crystal	symmetry	case	method	remark	result
H-capped silicon (100)-(2×1) surface, one H on each atom of the dimers	-	reaction SiH2I2 → SiH2I* + I* (opening one of the surface's Si-Si bonds), A = 1.18 nm², P = 10 Pa	transition-state theory on r2SCAN+rVV10	this method missed its lab check on sticking probabilities; with estimated vibrations	log10(ν / s⁻¹) of the reaction out of the adsorbed state at 250 °C 13.1; log k (base 10, k in s⁻¹) for the surface reaction from the adsorbed state at 250 °C -4.9
the reaction SiN* → N* + Si* on Ni/Si-terminated NiSi(111)	-	-	harmonic transition-state theory on RPBE//rev-vdW-DF2	a lower minimum than the products' lies just after the saddle	log10 of the backward rate constant in site⁻¹ s⁻¹ at 300 °C and unit coverages 2.8
amorphous In-Ga-Zn oxide (In:Ga:Zn = 4:1:1)	-	12 Ga atoms, defect-free, quenched sample 3	LAK on r2SCAN geometries	such values missed their lab check; a learned potential made the glass	mean absolute C_Q(⁷¹Ga) (all sites) 13.6 MHz; average absolute nuclear quadrupole coupling constant (C_Q) of ⁷¹Ga for the 7 sites with 4-fold oxygen coordination 15.8 MHz; average absolute nuclear quadrupole coupling constant (C_Q) of ⁷¹Ga for the 4 sites with 5-fold oxygen coordination 11.3 MHz
α-quartz silicon(IV) oxide	-	Ir_Si, μ_tot(q = 0) = 3 μB, μ_tot(q = -1) = 2 μB, q = -1 in a metastable atomic configuration	hybrid DFT (HSE06)	from an extrapolated curve; such barriers missed their lab check, and real ones can be far lower	classical electron-capture energy barrier from the crossing of the configuration-coordinate curves, initial charge 0 1.88 eV
a-InGaZnO (In:Ga:Zn = 1:1:4)	-	O atom (bonded to 2 In and 1 Zn at 1.96 to 2.08 Å), pristine structure from quench run 4	HSE06 on r2SCAN geometries	such values missed their lab check; a learned potential made the glass	NQCC C_Q for ¹⁷O 6.26 MHz
gaseous IrCp(CO)(PMe3)	-	name: carbonyl(cyclopentadienyl)(trimethylphosphine)iridium	ωB97M-V without VV10//ωB97X-D3(BJ)	not checked against measurements	electronic contribution to the mean static polarizability 24.7 Å^3
Langmuir–Hinshelwood step MoO2F2* + AlH2* → AlH2F* + MoO2F* on Mo(110)	-	-	rev-vdW-DF2	this method missed its lab check; a lower path, on which other bonds change too, may exist	E_act vs. separately adsorbed reactants 0.51 eV
H atom elimination from GeHF3 upon gas-phase electron capture to leave the GeF3⁻ anion	-	-	ωB97M-V//ωB97X-D3(BJ)	not checked against measurements	thermodynamic threshold (T = 0 K) -0.24 eV
the gas-phase dissociation InH(OH)2⁻ → InH(OH)⁻ + OH	-	-	ωB97M-V//ωB97X-D3(BJ)	not checked against measurements	0 K dissociation energy 2.86 eV
rutile-type TiO2 with 2 Al and 1 Mo substituted on the Ti sublattice per 8-formula-unit cell	-	Imm2 symmetry, lowest in energy of the configurations tested, relaxed at zero stress	HSE06 on r2SCAN+rVV10 geometries	not checked against measurements	calculated electronic band gap 2.9 eV
cubic cadmium(II) telluride (CdTe)	F-43m, cubic	interstitial-type Frank partial dislocation, 1/3⟨111⟩ partial dislocation, line along ⟨110⟩, fault in the (111) plane, core configuration of lowest energy found, periodic dipoles with 24 Å between cores	dielectric-dependent r2SCAN hybrid on r2SCAN geometries	the same calculation in HSE06 missed its lab check	highest occupied electronic state of the two cores, referenced to the bulk valence band edge (bulk Eg = 1.82 eV) 0.30 eV; lowest empty electronic level of the two cores, referenced to the bulk Ev (Eg,bulk = 1.82 eV) 1.77 eV
anatase polymorph of TiO2 with 1 O-site vacancy and substitution of 2 Ti by Dy per 16 formula units	-	most stable of the configurations tested, unstressed, P1 space group	r2SCAN+rVV10	not checked against measurements; the anatase cell is probably only metastable	ECN of Dy 5.7; maximum dysprosium offset with respect to its site in the ideal structure 0.09 angstrom; maximum oxygen offset with respect to its site in the ideal structure 0.58 angstrom
interstitial N at the coincidence interface of tetragonal MoSi2(110) with Ti(0001)	-	area per solute 0.71 nm², surface cell ratio 4:9, relative rotation 0.1°, residual Ti strain 2.8% / 2.5%	DFT (PBEsol)	not checked against measurements; an idealized interface, with no sites tried inside the Ti	E_seg at the most stable site, relative to a bulk MoSi2 interstitial site (negative = bound) -5.47 eV
gaseous Sb(NMe2)	-	-	ωB97M-V//PBE0-D3(BJ)	a ground state's spin is unsure	ΔE(BS singlet − triplet) 6.9 kJ/mol
bare Pt(111)	-	C atom (in C9H9O3Ru; bonded to O and Ru, and to Pt of the surface; one of 2 alike) of the adsorbed product of the step Ru(dmbd)(CO)3 → C9H9O3Ru* + H* (Ru(dmbd)(CO)3 dissociates at a C-H bond of one of the diene's methyls; dmbd = 2,3-dimethylbutadiene), coverage 0.94 per nm²	PBEsol ΔSCF on r2SCAN+rVV10 geometries	not checked against measurements; the program warned about the relaxation's electronic state; the product may have lower forms	chemical shift ΔEb of the C 1s photoelectron line, aligned to vacuum by adding the pre-adsorption work function and referred to C attached to O and Ru in gas-phase Ru(dmbd)(CO)3 -1.27 eV
amorphous InGaZnO4 with 6.9 OH per nm²	-	reaction C6H6N* + H* → aniline at a full inhibitor layer of aniline (bound by aniline + OH* → C6H6N* + H2O; 4.3 per nm²), 1.16 nm² cell	transition-state theory on optB88-vdW//r2SCAN+rVV10	r2SCAN+rVV10 missed its lab check on layers' densities and losses; one patch of a glass that a learned potential made; the loss may only thin the layer; the slab has a lower form	base-10 logarithm of the per-site net rate in s⁻¹ at 150 °C, assuming no competing reactions -3.5; base-10 logarithm of the per-site net rate in s⁻¹ at 250 °C, assuming no competing reactions -0.3; base-10 logarithm of the per-site net rate in s⁻¹ at 350 °C, assuming no competing reactions 1.9; base-10 logarithm of the per-site net rate in s⁻¹ at 450 °C, assuming no competing reactions 3.5
aqueous cleavage of the Si-N bond of Si(NH2)2(OH)-NHSiH3 (a cluster model of silicon nitride) by H2O2 (keeping its O-O bond)	-	1 M etchant, 3 more waters treated explicitly, associative channel	ωB97M-V/C-PCM//B3LYP-D4	this method missed its lab check	relative Gibbs energy of TS4 (Si-N bond breaking, 25 °C, separated reactants set to zero) 40.0 kJ/mol; Gibbs free energy of the product complex relative to the separated reactants at 25 °C -32.8 kJ/mol
CpH adsorbed on Ru(0001), with a quarter layer of O in hcp hollows (2×2)	-	adsorbed as the whole molecule, 0.99 per square nanometre	r2SCAN+rVV10	a bond of the surface opens	closest bonding distance of adsorbate C to surface Ru 2.17 angstrom; closest bonding distance of adsorbate C to surface O 1.44 angstrom; largest Δd(C-C) on adsorption 0.180 angstrom; largest change in C-H bond length on adsorption 0.014 angstrom
hydrogenated amorphous silicon carbide (SiC:H) with 42% H (modelled as Si40C44H60)	-	reaction Si-CH3 + H2 → Si-H + CH4 of one molecule with one Si-CH3 bond, at one 1.88 Å bond picked as typical, with the attacked Si bonded to 4 C, and the leaving C to 3 H and 1 Si at angles of 106°, 108° and 120° to the bond	r2SCAN+rVV10	barely checked against measurements; the glass is a bond-switching model; other bonds change too; probably about 0.2 eV too low, to judge by coupled cluster on molecules	energy of the transition state with respect to the separated reactants (free molecule and glass) 2.97 eV; energy barrier relative to the most stable pre-reaction complex at the bond 2.84 eV
polar orthorhombic (Pca21) Hf0.5Zr0.5O2 with Ce on 3.12% of the cation sites	-	stress-free, one quasi-random Zr16Hf15CeO64 cell	r2SCAN+rVV10	-	effective coordination number (ECN) of Ce 6.7; mean interatomic distance from Ce to its bonded neighbors 2.259 angstrom; effective coordination number (ECN) of Hf 6.8; mean interatomic distance from Hf to its bonded neighbors 2.135 angstrom; effective coordination number (ECN) of Zr 6.8; mean interatomic distance from Zr to its bonded neighbors 2.146 angstrom
F_O in amorphous In-Ga-Zn-O (In:Ga:Zn = 2:3:1)	-	defect charge +1, fluoride anion with In–F bonds of 2.21 Å, 2.27 Å and 2.27 Å	DFT (r2SCAN)	a learned potential made the glass	maximum harmonic wavenumber ν̃_max of the defect atoms, host held fixed 335 cm^-1; net atomic charge of that F from Bader analysis -0.79 e
amorphous Si3N4 with 4.3 NH2 and 4.3 NH per nm²	-	bis(ethylcyclopentadienyl)ruthenium adsorbed on a full inhibitor layer of acetic acid (bound by AcOH + NH2* → C2H3O2* + NH3; 4.3 per nm²), 1.16 nm² cell, gas at 10 Pa	transition-state theory on r2SCAN+rVV10	not checked against measurements; one patch of a glass that a learned potential made; the slab has a lower form; with estimated vibrations	log10 of the equilibrium fractional coverage by the intact molecule at 250 °C, ignoring reactions -7.0
gas-phase ligand exchange between SnCl2 and Zn(C2H5)2 to form Sn(C2H5)Cl and Zn(C2H5)Cl	-	-	collision-limit rate theory on r2SCAN-D4//ωB97X-D3(BJ)	not checked against measurements; no saddle was found, and the real rate may be far lower	upper limit to log₁₀ k at 100 °C (high-pressure limit, k in cm³ molecule⁻¹ s⁻¹) -9.7; upper limit to log₁₀ k at 200 °C (high-pressure limit, k in cm³ molecule⁻¹ s⁻¹) -9.6; upper limit to log₁₀ k at 300 °C (high-pressure limit, k in cm³ molecule⁻¹ s⁻¹) -9.6; upper limit to log₁₀ k at 400 °C (high-pressure limit, k in cm³ molecule⁻¹ s⁻¹) -9.6
one rhenium atom on free-standing monolayer 1H-WSe2 with one tungsten vacancy	-	-	HSE06+rVV10 on r2SCAN+rVV10 geometries	the same calculation in r2SCAN+rVV10 missed its lab check	most favorable site energy, adatom on the perfect sheet as reference -11.81 eV
cubic gallium monoarsenide (GaAs)	F-43m, cubic	Mg_Ga at the As-core Lomer edge dislocation, Burgers vector 1/2⟨110⟩, line along ⟨110⟩, glide plane (001), core structure: 5/7 ring, one defect per 16.0 Å of line	DFT (r2SCAN)	the crystal between the cell's cores is strongly sheared	Mg nearest-neighbour distance at the dislocation core (q = -1) 2.62 angstrom; Löwdin Q(Mg), core site, charge state -1 1.40 e; separation between the most favourable binding site and the centre of the dislocation core in charge state -1 3.1 angstrom; Voronoi excess volume, before segregation, of its most favourable core site at charge -1 18.9 %
gas-phase reaction AlH2(NHtBu) → AlH2(NH2) + Me2C=CH2	-	-	transition-state theory on PBE0-D3(BJ)	not checked against measurements	base-10 logarithm of the high-pressure limiting rate constant (in s⁻¹) at 200 °C -19.7; base-10 logarithm of the high-pressure limiting rate constant (in s⁻¹) at 300 °C -13.9; base-10 logarithm of the high-pressure limiting rate constant (in s⁻¹) at 400 °C -9.8
reaction of HF2⁻ with the cyclic SiF2O(SiH2O)2 cluster in water (strained SiO2 model, breaking the Si–O bond of SiF2-O)	-	1 M etchant, 3 more waters treated explicitly, associative channel	LC-ωPBE-D3(BJ)/SMD//B3LYP-D4	this method missed its lab check	Gibbs energy change ΔG for forming the prereaction complex from the separated reactants at 25 °C 21.9 kJ/mol; activation free energy from the separated reactants to the first transition state (Si–F bond formation) at 25 °C 25.8 kJ/mol; G(first intermediate, adduct) − G(separated reactants) at 25 °C 10.5 kJ/mol; relative Gibbs energy of TS2 (Si-O formation and H transfer, 25 °C, separated reactants = 0) 22.9 kJ/mol; relative Gibbs energy of the adduct INT2 (25 °C, separated reactants as zero) 4.2 kJ/mol; Gibbs free energy change at 25 °C from the separated reactants to the third transition state (2 H transfers) 13.3 kJ/mol
dangling bond on an As atom back-bonded to two Ga atoms close to the As-terminated GaAs(001)/Al2O3 interface	-	0.7 Å into the GaAs from interface 1, the upper As-terminated (001) face of GaAs against Al2O3, total charge +1, reaction: As-H + H in a bond of the channel → bare As + H2	DFT (r2SCAN)	one path at one site in one model; the bonds that change differ from those named; an end point may not be fully relaxed; a higher saddle may be missing; more than one step, with one saddle converged; the path dips below its start; the reactants have a lower arrangement; only H's modes are counted, with one too many at the saddle; not checked against measurements	ΔZPE of the forward barrier for H -0.008 eV; zero-point energy contribution to the forward reaction barrier for deuterium -0.005 eV; zero-point correction to the reverse barrier with hydrogen 0.013 eV; ΔZPE of the reverse barrier with deuterium 0.009 eV; ZPE correction to the reaction energy (H) -0.021 eV; ZPE correction to ΔE_rxn with D in place of H -0.015 eV
reaction Rh(C2H4)2(Cp)* → Rh(cyclo[CCHCHCHCH])(C2H4)2* + H* on Rh(111) precovered with 1.3 (Cp) per nm²	-	1.57 nm² surface supercell	rev-vdW-DF2	this method missed its lab check on clean surfaces' barriers; any barrier to entering the layer is left out	apparent activation barrier, referenced to the gas-phase reactant -0.60 eV
α-tin(II) oxide	-	Ga_Sn, chemical potentials referenced to the elemental phases	rev-vdW-DF2 with HSE06 band edges	an unsure finite-size correction; not checked against measurements	defect formation energy at mid-gap 0.36 eV; stable charge state q at midgap EF -1 e
gas-phase dissociative electron attachment e⁻ + AlMe2(CH2SiMe3) → AlMe2 + CH2SiMe3⁻	-	-	ωB97M-V//ωB97X-D3(BJ)	not checked against measurements	thermodynamic threshold (T = 0 K) 2.84 eV
bare monoclinic HfO2(-111)	-	Si atom (in H6NSi2; bonded to 3 H and N; one of 2 alike) of reacted trisilylamine (split into SiH3 (on O) and H6NSi2 (on Hf)), coverage 0.76 per nm²	HSE06 ΔSCF on r2SCAN+rVV10 geometries	not checked against measurements; other products may be lower	Si 2p3/2 core-electron binding energy shift (ΔCEBE) relative to Si attached to 3 H and N in an isolated SiH3(NSi2H6) molecule -1.11 eV